Simulation summary

r²SCAN predicts that an O atom (bonded to 1 In and 2 Ga; 2.84 Å from the defect) at interstitial H (charge +1; as a hydroxyl; nearest metals Ga at 2.5 Å, Zn at 2.5 Å, Ga at 2.7 Å, Ga at 3.4 Å and In at 3.4 Å) in amorphous InGaZnO4 (cooled at 270 K/ps) (remark: such values missed their lab check; a learned potential made the glass) has a C_Q (e²qQ/h) of ¹⁷O of 5.16 MHz and an electric-field-gradient (EFG) asymmetry η of 0.70.